According to HSE, PtCeSbH (P3m1) has a theoretical VBM–CBM gap of 0.00 eV.